Computed values

* Mg14ZnVO16 (space group Pmmm, #47): r2SCAN+U and HSE06 highest LO frequency of the IR-active modes 712 cm^-1